Simulation summary

KScPb2Se6 (space group Amm2, no. 38); DFT-r2SCAN; near-Fermi-level density of states (DOS, window half-width ≈ 0.2 eV) 0.170 states/eV per atom